Calculated properties

Within r2SCAN+rVV10, a CrZr2N3(010) slab (Immm) (9.0 Å film) (remark: doubtful: it includes the strain energy of another functional's geometry) is found to have an E_surf of 1.57 J/m2.

Within SG4, an AgLa3Mg2(110) slab (P4/mmm) (11.0 Å film) is found to have an E_surf of 0.93 J/m2.

a Ni2Nb(110) slab (Cmcm) (7.7 Å film) was studied in WC (remark: doubtful: it includes the strain energy of another functional's geometry), where its E_surf equals 2.46 J/m2.

Within PBEsol, the (0001) surface of Pd (R-3m) (4.5 Å film) is found to have an E_surf of 1.63 J/m2. Experimentally, Pd (fcc, Fm-3m) has a mean surface energy of 2.1 J/m².

an InZrSc(10-10) slab (P63/mmc) (4.3 Å film) was studied in HSEsol+SOC (remark: doubtful: it includes the strain energy of another functional's geometry), where its E_surf equals 1.61 J/m2.

a MgRb2HF3(100) slab (Immm) (8.1 Å film) was studied in LDA (remark: doubtful: it includes the strain energy of another functional's geometry), where its E_surf equals 0.45 J/m2.

a Sn2InTe4(110) slab (I-42d) (3.7 Å film) was studied in PBEsol, where its E_surf equals 0.31 J/m2.

Within HSE06, the (010) surface of Mn2TiSe4 (Cm) (7.0 Å film) (remark: doubtful: it includes the strain energy of another functional's geometry) is found to have an E_surf of 0.24 J/m2.

Within r2SCAN, the (100) surface of Ni3Cu2Al5 (Cmmm) (6.1 Å film) is found to have an E_surf of 1.53 J/m2.

The (110) surface of CoNi3Cu2 (P4mm) (5.2 Å film) was studied in r2SCAN+rVV10 (remark: doubtful: it includes the strain energy of another functional's geometry), where its E_surf equals 2.54 J/m2.

an Ag3Au2Y3(10-10) slab (P-62m) (12.8 Å film) was studied in r2SCAN, where its E_surf equals 1.41 J/m2.

Within r2SCAN, a Pt3Hf2Mg2(10-11) slab (R-3m) (7.8 Å film) is found to have an E_surf of 1.83 J/m2.

a ZnCo2Y3(110) slab (P4/mmm) (7.1 Å film) was studied in PBEsol, where its E_surf equals 1.32 J/m2.

Within PBEsol, a LaCsTe2(11-20) slab (R-3m) (14.1 Å film) is found to have an E_surf of 0.44 J/m2.

an In4HgAs4Se(11-20) slab (R3m) (6.5 Å film) was studied in r2SCAN, where its E_surf equals 0.53 J/m2.

The (11-20) surface of Ga4AlAs3Sb2 (R3m) (6.2 Å film) was studied in PBEsol, where its E_surf equals 0.62 J/m2.

Within PBEsol, a Sn2Pd4La(001) slab (P42/mnm) (6.3 Å film) is found to have an E_surf of 1.38 J/m2.

an InZnCsCl6(11-20) slab (P312) (12.9 Å film) was studied in BEEF-vdW (remark: doubtful: it includes the strain energy of another functional's geometry), where its E_surf equals 0.09 J/m2.

Within HSE06, the (100) surface of MnB (Cmcm) (5.8 Å film) (remark: doubtful: it includes the strain energy of another functional's geometry) is found to have an E_surf of 2.62 J/m2.

Within r2SCAN+rVV10, the (100) surface of GaI2 (C2) (8.2 Å film) is found to have an E_surf of 0.13 J/m2.

The (110) surface of RhPtGe (F-43m) (10.1 Å film) was studied in r2SCAN+SOC, where its E_surf equals 1.69 J/m2.

an IrTaSi(110) slab (Pnma) (6.5 Å film) was studied in PBEsol, where its E_surf equals 2.99 J/m2.

a Bi4Sc2Ba3(110) slab (C2/m) (13.8 Å film) was studied in PBEsol, where its E_surf equals 0.56 J/m2.

The (100) surface of Au3Sn4 (C2/m) (7.5 Å film) was studied in HSEsol (remark: doubtful: it includes the strain energy of another functional's geometry), where its E_surf equals 0.88 J/m2.